Calculated properties

atomic Cl on the Mo/Si-terminated tetragonal MoSi2(110) surface, 1.9 Cl atoms/nm², most stable site | BEEF-vdW on rescaled rev-vdW-DF2 geometries (remark: the same calculation in rev-vdW-DF2 missed its lab check on pure metals) | adsorption energy of Cl from gaseous HCl with release of ½ H₂(g), negative for exothermic adsorption -1.32 eV
clean c-TaN(100) substrate, distorted, after BH₃ adsorption, adsorbed without dissociation, 0.65/nm² | rev-vdW-DF2 (remark: the same calculation in r2SCAN+rVV10 missed its lab check; the thin slab distorts; the surface is metastable, as it has a lower form) | E_ad referenced to 0.5 B₂H₆ -1.54 eV
H-covered (0001) surface of InN, reaction AlCH3(g) → AlCH3* (adsorption of a growth species), three-quarters of the surface atoms H-terminated, A = 1.30 nm² per cell | RPBE//r2SCAN+rVV10 (remark: not checked against measurements) | ΔE_ads (negative when energetically favorable) -2.37 eV
clean InAs(111)B-(2×2) surface, reaction Sb2(g) → Sb2* (adsorption of a growth species), 1.92 nm² simulation cell | rev-vdW-DF2//r2SCAN+rVV10 (remark: not checked against measurements; a bond of the slab itself opens) | ΔE_ads (negative when energetically favorable) -1.21 eV